amorphous HfO2 surface bearing 6.7 OH groups per nm², reaction [C4H9S]* + HfCpCl3 → Cl* + [C4H9S]Hf(C5H5)Cl2 (HfCpCl3 = trichloro(cyclopentadienyl)hafnium) at a full inhibitor layer of butanethiol (bound by BuSH + OH* → C4H9S* + H2O; 3.3 per nm²), less one molecule per cell,, slab cell with a surface area of 1.19 nm² by r2SCAN+rVV10 (remark: an unconfirmed saddle; one patch of a glass that a learned potential made) => reacting Hf-S distance at the transition state (shorter of two) 2.72 angstrom, longer reacting Hf–S bond distance at the saddle point 3.26 angstrom, reacting Cl-Hf distance at the transition state (shorter of two) 2.70 angstrom, longer reacting Cl–Hf bond distance at the saddle point 3.56 angstrom